Calculations on a (100)-oriented Cd2HfO4 surface [No. 91] with r2SCAN yield a γ_surf of 1.13 J/m^2.
With r2SCAN+rVV10, we obtain for ordered Tl4Al2SiTe1.5Se5.5 [No. 1] a shear modulus G of 9 GPa and a Young's modulus of 24 GPa.